Simulation summary

Si at the Σ11 (113)[1-10] symmetric tilt grain boundary of fcc Al, one Al atom replaced by solute per 0.93 nm² of GB, 1.3 Å from the boundary plane by r2SCAN (remark: this method missed its lab check) → segregation energy relative to a substitutional site in bulk Al (negative = favorable segregation) -0.16 eV